Simulation summary

When one impact of a neutral 15 eV Ar atom on Cl/Si(100)-(2×1) (two Cl per dimer, one on each atom) (incident along the normal, aimed at a point 0.1 Å from the highest Si atom, on a line that passes 0.75 Å from Cl 1.9 Å above the top and 0.10 Å from Si at the top, slab at 0 K, depths below the host's highest atom, negative above it) is calculated with r2SCAN molecular dynamics (remark: one trajectory, not a mean), the kinetic energy of the projectile (at 1.3 fs) is 15.01 eV, the kinetic energy of the projectile (at 8.9 fs) is 14.94 eV, the kinetic energy of the projectile (at 16.6 fs) is 14.00 eV, the kinetic energy of the projectile (at 25.1 fs) is 8.85 eV, the kinetic energy of the projectile (at 29.3 fs) is 5.33 eV and the kinetic energy of the projectile (at 38.8 fs) is 2.80 eV. We ran r2SCAN molecular dynamics on one impact of a neutral 14.3 eV Xe atom on bare Pt(111) slab (incident at 45° from the normal, on a line that passes 1.59 Å from Pt at the top and 1.69 Å from Pt at the top, slab at 0 K, depths below the host's highest atom, negative above it) (remark: one trajectory, not a mean) and found that its kinetic energy of the projectile (at 1.3 fs) is 14.37 eV, its kinetic energy of the projectile (at 16.5 fs) is 14.41 eV, its kinetic energy of the projectile (at 30.6 fs) is 14.40 eV, its kinetic energy of the projectile (at 44.8 fs) is 14.24 eV, its kinetic energy of the projectile (at 59.1 fs) is 13.65 eV and its kinetic energy of the projectile (at 74 fs) is 11.42 eV. We ran r2SCAN molecular dynamics on one impact of a neutral 8 eV He atom on bare W(100) slab (incident along the normal, on a line that passes 1.63 Å from W at the top and 1.06 Å from W 1.5 Å below the top, slab at 0 K, depths below the host's highest atom, negative above it) (remark: one trajectory, not a mean) and found that its kinetic energy of the projectile (at 23.4 fs) is 1.11 eV, its kinetic energy of the projectile (at 26.6 fs) is 1.44 eV, its kinetic energy of the projectile (at 39.5 fs) is 3.39 eV, its kinetic energy of the projectile (at 48.3 fs) is 5.89 eV, its kinetic energy of the projectile (at 52 fs) is 6.54 eV and its kinetic energy of the projectile (at 59.2 fs) is 6.92 eV. We ran r2SCAN molecular dynamics on one impact of a neutral 50 eV Ar atom on bare monoclinic HfO2(-111) (incident along the normal, aimed at a point 0.1 Å from the highest atom, which is O, on a line that passes 0.10 Å from O at the top and 1.82 Å from Hf 0.9 Å below the top, slab at 0 K, depths below the host's highest atom, negative above it) (remark: one trajectory, not a mean) and found that its kinetic energy of the projectile (at 30.8 fs) is 2.15 eV, its kinetic energy of the projectile (at 61.9 fs) is 0.82 eV, its kinetic energy of the projectile (at 90.6 fs) is 1.18 eV, its kinetic energy of the projectile (at 115.9 fs) is 1.39 eV, its kinetic energy of the projectile (at 163.7 fs) is 1.43 eV and its kinetic energy of the projectile (at 189.3 fs) is 1.41 eV.